DFT results

DFT (r2SCAN) predicts that an O atom (bonded to 1 In and 2 Ga; 2.66 Å from the defect) at interstitial H (charge -1; as H on metal; nearest metals Ga at 1.6 Å, Ga at 1.7 Å, Ga at 2.9 Å, Ga at 3.1 Å and Ga at 3.2 Å) in amorphous indium gallium zinc oxide with an atomic ratio of In:Ga:Zn = 1:4:1 (remark: such values missed their lab check; a learned potential made the glass; usually not the lowest form at this charge) has a ¹⁷O quadrupole coupling C_Q (eQV_zz/h) of 5.24 MHz and a ηQ of 0.27. harmonic transition-state theory on RPBE//rev-vdW-DF2 predicts that the surface reaction MoOI2_ads → MoOI_ads + I_ads on single-crystal Mo(110) has a lg(k_fwd/s⁻¹) at 200 °C of 12.3, a lg(k_fwd/s⁻¹) at 300 °C of 12.3, a lg(k_fwd/s⁻¹) at 400 °C of 12.3 and a log10 of the reverse rate coefficient in s⁻¹ per surface site at 300 °C, for unit coverages of the reacting species of 7.6. PBEsol + spin-orbit coupling + Boltzmann transport gives fcc Ir(111) with one surface Ir vacancy per cell (in-plane cell area 102 Å²) (remark: the same calculation in r2SCAN missed its lab check) a 1 - p (0 for a specular surface) of 0.699, a (ρ − ρ_bulk)·d per surface of a thick film of 4.36 μΩ cm nm, a non-specular (diffuse) scattering cross section per defect of 20.9 Å² and a rise in ρd above the clean-surface value, normalised to one defect per nm² of 1.30 μΩ cm nm. PBE0-D3(BJ)//ωB97X-D3(BJ) predicts that the reactant complex (RC) of the protolysis MoOF4(g) + N2H4(g) → MoO(NH2NH)F3(g) + HF(g) (spin multiplicity 1) (remark: not checked against measurements) has an enthalpy minus the summed enthalpies of the isolated reactants, all at 298 K of -92.8 kJ/mol.